## manganese thiochromite (MnCr2S4) in I4_1/amd, tetragonal, neutral Cr-on-Mn antisite, vs. pure elements, 28 atoms/cell
LDA results
ΔEf: 0.09 eV

## (11-20) ordered Cd0.5Zn0.5S surface in P3m1, trigonal, 7.9 Å thick layer
PBE+D4 results
electron affinity (EA): 3.90 eV

## SnGe in F-43m, In substituting for Sn, 1 in 16
r2SCAN results
remark: doubtful
density of electronic states g(E) within roughly 0.4 eV on either side of the Fermi level: 0.114 states/eV per atom

## SrFe2As2 in I4/mmm, (101) surface, 11.3 Å film
r2SCAN results
net magnetic moment μ: 1.07 Bohr magnetons per atom

## RuO2 in Pa-3, H substituting for O, 1 in 16
PW91 results
remark: doubtful: the average over energy may be far from the value at the Fermi level itself, and can even change the other way
density of electronic states g(E) within roughly 0.4 eV on either side of the Fermi level: 0.513 states/eV per atom

## TiNbGe2 in Amm2, orthorhombic, Ag at the Ti position, dopant: Ag, 25%
PBEsol results
density of electronic states g(E) within roughly 0.4 eV on either side of the Fermi level: 0.644 states/eV per atom

## (11-20) AlBN2 surface in P3m1, trigonal, 12.8 Å thick layer
PBE results
remark: doubtful: it includes the strain energy of another functional's geometry
E_surf: 0.44 J m⁻²

## SnSi5C6 in Cm, monoclinic
PBEsol results
a: 16.45 Å
unit cell dimension b: 3.158 Å
lattice parameter c: 5.480 Å

## (010) ordered In0.8Al0.2As surface in Cm, monoclinic, 6.5 Å thick layer
PBE results
E_surf: 0.53 J m⁻²

## trigonal iron thiogallate, 2D sheet, 1 layer thick
LDA results
density of electronic states g(E) within roughly 0.2 eV on either side of the Fermi level: 0.667 states/eV per atom
spin polarisation in the vicinity of the Fermi level: -47.51 %
largest local spin magnetic moment μ_spin: 3.067 μ_B

## (100) LuZrAu4 surface in C2/m, monoclinic, 4.4 Å thick layer
PET-MAD-S 1.6 (machine-learned potential) results
E_surf: 1.40 J m⁻²

## Pd3PtGe2Si2 in Pm
PBEsol results
density of electronic states g(E) within roughly 0.4 eV on either side of the Fermi level: 0.271 states/eV per atom
ΔE_mix vs. Pmn21 Pd2GeSi and Pmn21 Pt2GeSi: -9.221 meV/atom